Calculated properties

LDA + Landauer transport run on Σ5 (210) twin boundary in B20 CoSi (remark: the same calculation in r2SCAN missed its lab check on pure metals' clean boundaries; sensitive to the cell, as the crystal has few channels; its magnetic state is unsure) finished: specific resistance, ↑ spin channel only = 62.2 fΩ m², spin-down resistance-area product = 62.2 fΩ m²
PBEsol + Landauer transport run on NiAl (CsCl structure) Σ3 (112)[1-10] STGB containing Co substituted for Al, GB solute coverage = 1.24 atoms nm⁻² (remark: the same calculation in r2SCAN missed its lab check on pure metals' clean boundaries; the functionals differ widely on the added resistance; what a magnetic solute adds depends strongly on the functional; may not be converged) finished: specific resistance, ↑ spin channel only = 0.668 fΩ m², spin-down resistance-area product = 0.998 fΩ m²
LDA + Landauer transport run on Mn at the Σ27 (115)[1-10] symmetric tilt grain boundary in fcc Cu, substituting for Cu, 3.01 solute atoms per nm² (remark: the same calculation in r2SCAN missed its lab check on pure metals' clean boundaries; may depend on the cell's size; what a magnetic solute adds depends strongly on the functional; may not be converged; the boundary changed form in its last relaxation) finished: specific resistance, ↑ spin channel only = 0.283 fΩ m², spin-down resistance-area product = 0.655 fΩ m²
r2SCAN + Landauer transport run on Mn solute at the (10-13)[1-210] STGB in hcp Ru, on Ru sites, solute coverage 1.5 atoms/nm² (remark: this method missed its lab check on pure metals' clean boundaries; the functionals differ widely on the added resistance; what a magnetic solute adds depends strongly on the functional; may not be converged) finished: specific resistance, ↑ spin channel only = 0.713 fΩ m², spin-down resistance-area product = 0.736 fΩ m²
LDA + Landauer transport run on Mn at the Σ9 (114)[1-10] symmetric tilt grain boundary in bcc Mo, substituting for Mo, 1.19 solute atoms per nm² (remark: the same calculation in r2SCAN missed its lab check on pure metals' clean boundaries; what a magnetic solute adds depends strongly on the functional; the functionals differ on the solute's moment; may not be converged; its magnetic state is unsure) finished: specific resistance, ↑ spin channel only = 1.62 fΩ m², spin-down resistance-area product = 1.62 fΩ m²
LDA + Landauer transport run on Σ59 (7-13)[11-2] symmetric tilt grain boundary in CsCl-type RuAl (remark: the same calculation in r2SCAN missed its lab check on pure metals' clean boundaries; its magnetic state is unsure) finished: specific resistance, ↑ spin channel only = 2.00 fΩ m², spin-down resistance-area product = 2.00 fΩ m²
r2SCAN + Landauer transport run on Ti substituting for Al at the Σ5 (310)[001] symmetric tilt grain boundary in L12 Al3Sc, 0.95 solute atoms per nm² (remark: this method missed its lab check on pure metals' clean boundaries; what a magnetic solute adds depends strongly on the functional; the functionals differ on the solute's moment; may not be converged) finished: specific resistance, ↑ spin channel only = 3.79 fΩ m², spin-down resistance-area product = 3.77 fΩ m²
r2SCAN + Landauer transport run on fcc Rh Σ5 (210)[001] symmetric tilt grain boundary with Ni segregant, on Rh sites, solute coverage 3.1 atoms/nm² (remark: this method missed its lab check on pure metals' clean boundaries; what a magnetic solute adds depends strongly on the functional; the functionals differ on the solute's moment; may not be converged) finished: specific resistance, ↑ spin channel only = 0.865 fΩ m², spin-down resistance-area product = 0.805 fΩ m²